Task: estimate the LDA+SOC result for SnGeSi6 [Pm] (remark: doubtful: it includes the strain energy of another functional's geometry).
Answer: GeSi3–SnSi3 mixing energy (Pmm2 endmembers as reference) 8.848 meV/atom

Task: estimate the DFT-HSE06 result for In4GaAs5 [#44].
Answer: ΔE_f -0.37 eV/atom

Q: What does DFT-PBEsol give for Hg2BC2 [#139]?
A: The lowest zone-center optical phonon frequency (negative if imaginary) is 41.84 1/cm.

Q: What does DFT-r2SCAN give for Mo2TiTa [#12]?
A: The ΔE_f is -0.07 eV/atom.

Q: What does DFT-PBEsol give for Mg2SeTe [#160] (ε_biax = -1.2% in the (0001) plane)?
A: The lowest zone-center optical phonon frequency (negative if imaginary) is 42.07 1/cm.

Task: estimate the mBEEF result for Ge5Si3 [#8] (ε_biax = +2% in the (010) plane).
Answer: mean in-plane stress σ_∥ (positive = tensile) 3.333 GPa

Q: What does DFT (LDA) give for MgV4AlC2 [P-6m2]?
A: The density of states within about 0.2 eV of the Fermi energy is 0.569 states/eV per atom.

Q: What does PET-MAD-S 1.6 (machine-learned potential) give for Ga2In5As3P4 [#160] (remark: without LO-TO splitting)?
A: The highest Γ-point phonon frequency is 351 1/cm.

Task: estimate the HSE06+D3(BJ) result for GaIn3Sb4Se4 [#8].
Answer: cell volume per atom 30.4 Å3/atom

Task: estimate the DFT-r2SCAN result for AlOs6Si [#123].
Answer: lowest zone-center optical phonon frequency (negative if imaginary) -79.33 1/cm

Task: estimate the DFT-PBEsol result for AlCd3ScO6 [#160] (remark: without LO-TO splitting).
Answer: highest Γ-point phonon frequency 689 1/cm

Q: What does MS1 give for FePtNi [I4mm] (+1.6% biaxial strain in the (110) plane)?
A: The magnetic moment is 1.35 μ_B/atom.